Computed values

Formula & Space group & Case & Theory & Remark & Result \\
\hline
cubic BN & - & H at an interstitial site ($\mathrm{H_{i}}$), net spin 0 μB at charge +1 and 1 μB at charge 0 & HISS + one-dimensional multiphonon theory with HSE06 coupling & such values missed their lab check badly, and real capture can be far faster & direct multiphonon capture cross-section at 300 K (electron capture at charge +1) 1.7e-15 cm² \\
Nb(CH$_{3}$)$_{3}$Cl$_{2}$ adsorbed on the Si-terminated NbSi$_{2}$(10$\bar{1}$2) surface precovered with 13.7 Si atoms/nm² & - & 1.53 nm² cell & r2SCAN+rVV10//rev-vdW-DF2 & the same calculation in rev-vdW-DF2 missed its lab check on clean surfaces; an adsorbed state may be short-lived; a ligand has nearly left the adsorbed molecule; the layer has a lower arrangement that the search missed & adsorption energy (negative if bound) -0.97 eV; change in adsorption energy from the clean surface (positive if weaker) 0.71 eV \\
monoclinic HfO$_{2}$ & - & H–W defect pair ($\mathrm{H_{i}}$–$\mathrm{W_{Hf}}$), charge -1, spin 1, about C1 symmetry, nucleus: O with 3 Hf at 2.15 to 2.19 Å and 1 W at 2.28 Å, 2.28 Å from the atom with the most spin & PBEsol on HSE06 geometries & - & isotropic ¹⁷O hyperfine coupling a -6.73 MHz; axial ¹⁷O hyperfine coupling b (A∥ = a + 2b) -2.88 MHz; quadrupole coupling eQVzz/h of ¹⁷O -0.76 MHz; net spin on the atom (in its Voronoi cell) 0.065 electrons \\
polar orthorhombic HfO$_{2}$ (space group Pca2_1) with 12.5% of the cations replaced by Y and 6.25% by W & - & stress-free, one quasi-random Hf26Y4W2O64 cell, single domain, axis 1 the long one and 3 along the polarization as counted from fluorite & HSE & not checked against measurements & piezoelectric constant e33 -1.57 C/m²; piezoelectric constant e31 -2.46 C/m²; piezoelectric constant e32 -1.53 C/m²; piezoelectric constant e15 -0.42 C/m²; piezoelectric constant e24 0.40 C/m² \\
GaAs(110) (clean surface) & - & surface Ga atom (bonded to 3 As, and to Cl and Zr of the adsorbate; 0.6 Å below the adsorbate-free surface's top heavy atom) beside intact adsorbed ZrCl4, coverage 0.74 per nm² & PBEsol ΔSCF on r2SCAN+rVV10 geometries & its lab check passed, but had no case like this; its calibration, in a metal, may not carry over & core-level Ga 2p3/2 binding energy (from the vacuum level of the adsorbate-free surface, calibrated to one measured line) 1121.90 eV \\
Au & Fm$\bar{3}$m & vacancy-assisted Cu migration, on Au's site, paired with a vacancy of Au & RPBE on r2SCAN geometries & not checked against measurements & migration barrier (in all three dimensions) 0.50 eV; top of the highest hop in which the guest moves (above the lowest guest-vacancy pair) 0.50 eV; solute-vacancy binding energy (positive if they attract) 0.01 eV \\
Ag_2 cluster on bare TiSi$_{2}$(001) with the C54 (Strukturbericht) structure & - & lowest form found, including any reaction with the surface & r2SCAN+rVV10 & this method missed its lab check; may include a change of the surface itself; it reacts with the surface, and a lower structure may well be missing; the thin slab distorts; the surface is metastable, as it has a lower form & binding energy per atom against isolated adatoms (positive if bound) -0.33 eV; energy per atom relative to the bulk metal 0.38 eV; binding energy per atom against free atoms (positive if bound) 2.79 eV \\
dimerized Ge(100)-(2×1) with one terminal Ge-Br bond per dimer atom & - & etch step (*Ge)2(*GeBr)GeBr + HF(g) → (*Ge)2(*GeBr)GeF + HBr(g) (HF replacing Br), 1.28 nm² cell & r2SCAN+rVV10 & - & change in the cell's outward dipole (at the transition state, from the surface before the step) 0.04 e Å; Hirshfeld charge of the reacting Ge atom (at the transition state) 0.17 e; Hirshfeld charge of the reacting Br atom (at the transition state) -0.04 e; Hirshfeld charge of the reacting F atom (at the transition state) -0.19 e; Hirshfeld charge of the reacting H atom (at the transition state) 0.06 e; change in the cell's outward dipole (after the step, with any gaseous product gone, from the surface before the step) -0.06 e Å \\
the reaction Ru(Me-amd)2(CO)2* + O* → Ru(Me-amd)(CO)2* + CH3NC(CH3)(O)NCH3* on Ru(10-15) precovered with 5.9 O per nm² & - & 1.69 nm² cell, Me-amd: N,N'-dimethylacetamidinate & harmonic transition-state theory on RPBE//rev-vdW-DF2 & the layer rearranges into a higher form than its reference, and a lower one may exist; the search may have missed a lower arrangement of the layer; the path's real top is probably higher; only an estimate, as no saddle converged; may be too fast, as any rise to the separated fragments isn't counted & log10 of the forward rate constant in s⁻¹ (200 °C, per site at unit coverages) -2.6; log10 of the forward rate constant in s⁻¹ (300 °C, per site at unit coverages) -0.2; log10 of the forward rate constant in s⁻¹ (400 °C, per site at unit coverages) 1.6 \\
zinc-blende AlP & F$\bar{4}$3m & Ag at an interstitial site ($\mathrm{Ag_{i}}$) & r2SCAN with HSE06 band edges & a lower state may be missing & highest stable charge 1 e; lowest stable charge 0.00 e \\
bare Ni(111) & - & ordered monolayer of the carboxylic acid C5H10O2 (R-COOH → RCOO* + ½ H2, R = butyl) & rev-vdW-DF2 & this kind of calculation missed its lab check & packing density with the lowest energy per molecule (out of 3.85, 4.81 and 5.5) 4.81 molecules/nm² \\
wurtzite AlN & P6$_{3}$mc & O–Ge defect pair ($\mathrm{O_{N}}$–$\mathrm{Ge_{Al}}$), charge -1, spin 1/2, about C1 symmetry, nucleus: Al with 4 N at 1.88 to 1.90 Å, 5.15 Å from the atom with the most spin & HSE & this charge is never the stable one; the isotropic part lacks core polarization & principal ²⁷Al hyperfine value (smallest in size) 14.7 MHz; principal ²⁷Al hyperfine value (middle in size) 15.1 MHz; principal ²⁷Al hyperfine value (largest in size) 17.8 MHz \\
the reaction H2* → 2 H* on Mo(110) precovered with 3.6 PF3 per nm² & - & 1.12 nm² cell & rev-vdW-DF2 & this method missed its lab check on clean surfaces' barriers; any barrier to entering the layer is left out & energy of the transition state relative to the gas-phase reactant -0.36 eV \\
bulk ScF3 & Pm-3m & etch reaction ScF3(s) + CF3COOH(g) → ScF2(CF3COO)(g) + HF(g) & ωB97M-V//r2SCAN+rVV10 & only r2SCAN+rVV10 has a lab check's verdict & overall reaction energy per atom removed 3.44 eV \\
reaction Ir(EtCp)(chd)* → Ir(chd)* + (EtCp)* on Ir(211) precovered with 5.5 H per nm² & - & 1.82 nm² cell, chd: 1,3-cyclohexadiene & optB88-vdW//rev-vdW-DF2 & the same calculation in rev-vdW-DF2 missed its lab check on clean surfaces' barriers; an adsorbate's ring lies on the surface, and has nearly left its metal & activation barrier from the adsorbed reactant 0.16 eV \\
interstitial hydrogen near the interface between amorphous ZrO$_{2}$ and the underlying amorphous Al$_{2}$O$_{3}$ & - & 0.3 Å into the amorphous Al2O3 from interface 2, bonded to 1 O at charge +1, bonded to 2 Zr at charge -1, Fermi level at the VBM of amorphous ZrO2, against H2 molecules & r²SCAN & one site in one model; its depth differs with its charge; not checked against measurements & formation energy (charge +1) -2.24 eV \\
W interstitial in a-GeS$_{2}$ & - & charge +3, Fermi level at mid-gap, mean over cells' lowest sites & r²SCAN & not checked against measurements; a learned potential made the glass; charge or spin leaves the guest in some cells; the guest binds to a flaw of the glass in some cells & solution energy (against bulk W) 2.57 eV; solution energy (against a free W atom) -5.35 eV \\
amorphous In-Ga-Zn oxide (In:Ga:Zn = 5:1:3) & - & O atom (neighbours Ga at 1.81 Å (which has 4 O), In at 2.10 Å (6 O), In at 2.27 Å (5 O); 3.37 Å from the defect) at an O vacancy (charge 0; the missing O was bonded to 4 In; nearest metals In at 1.8 Å, In at 1.9 Å, In at 1.9 Å, In at 3.6 Å and In at 3.7 Å) & r2SCAN with a full core hole & such values missed their lab check; a learned potential made the glass & shift of the onset of the O K-edge absorption (relative to the same atom without the defect) -0.01 eV; shift of the centroid of the O K-edge absorption (relative to the same atom without the defect) 0.21 eV \\
aqueous Si-N bond cleavage of SiF$_{2}$-NH in the SiF$_{2}$NH(SiH$_{2}$NH) ring (silicon nitride cluster model) by HF with H$_{3}$O⁺ & - & 3 further explicit waters, etchant at 1 mol/L, its parts already together, an alternative to the lowest path found, associative path & PBE0-D3(BJ)/SMD//B3LYP-D4 & this method missed its lab check; a structure keeps a stray imaginary mode; ωB97M-V's Si-N barriers are far below those from measured etch rates & Gibbs energy barrier at 25 °C (largest rise from the reactants or any minimum reached first) 34.1 kJ/mol \\
α-cristobalite SiO$_{2}$(101) surface with 4.9 single silanol groups per nm² & - & band of the antisymmetric In-O stretch of OH bonded to In (one mode per cell) at the reacting site before the step In-O-H* + HfCl4 → In-O-HfCl3* + HCl (earlier: InMe3 binds at O-H and loses Me as CH4, then H2O replaces the grafted group's Me with OH, releasing CH4 (twice)), 1.6 nm² cell & GGA-PBEsol & - & mean length of the stretching bonds 2.016 Å \\
transition state for the gas-phase abstraction reaction AlH(CH$_{3}$)$_{2}$ + CF$_{3}$ → AlH(CH$_{2}$)(CH$_{3}$) + CHF$_{3}$ & - & doublet path & ωB97X-D3(BJ) & - & magnitude of the imaginary frequency 1586 cm-1; total Hirshfeld charge on the first reactant's atoms -0.04 e; net spin population on the first reactant's atoms 0.48 \\
ZrF$_{4}$ (β polymorph), (100) surface & - & reaction Zr(N2H4)2* + 4 F* → Zr vacancy + ZrF4(N2H4)2(g) at a top Zr atom (originally bonded to 6 F), 1.54 nm² cell & r2SCAN+rVV10 & not checked against measurements; a state may be metastable & desorption energy of the etch product 4.37 eV \\
c-In$_{2}$O$_{3}$ & - & O–H defect pair ($\mathrm{O_{i}}$–$\mathrm{H_{i}}$), net spin 1 μB at charge +2 and 0 μB at charge +1, in a metastable form at charge +2 & HISS & the pair isn't bound at some charges; the host also self-traps holes; from an extrapolated curve; such barriers missed their lab check, and real ones can be far lower & Marcus capture barrier (hole capture at charge +1) 0.14 eV \\
bare Cu(110) surface & - & O atom (in CO; bonded to C) of the adsorbed product of the step CoCp(CO)2 → Co(C5H5)(CO)* + CO*, coverage 0.93 per nm² & RPBE ΔSCF on r2SCAN+rVV10 geometries & its lab check passed, but had no case like this; the product may have lower forms & core-level O 1s binding energy (from the Fermi level, calibrated to one measured line) 532.82 eV \\